{"compound": "CaCo2Ge2(0 0 1) surface", "space_group": "I4/mmm", "system": "different cut, spin-unpolarized", "method": "PBE", "surface energy σ [J m⁻²]": 1.07}
{"compound": "3R-AgCoO2(01-18) surface", "system": "spin-unpolarized", "method": "r2SCAN", "surface energy σ [J m⁻²]": 1.59}